Computed values

[r2SCAN+rVV10] wurtzite AlN alloyed with Zn and Ge at 16.7% and 16.7% of the cation sites, respectively, stress-free, one quasi-random Al32Zn8Ge8N48 cell: effective CN of Al = 3.9, average bond length lav of Al = 1.886 angstrom, effective CN of Zn = 3.9, average bond length lav of Zn = 2.014 angstrom, effective CN of Ge = 3.9, average bond length lav of Ge = 1.870 angstrom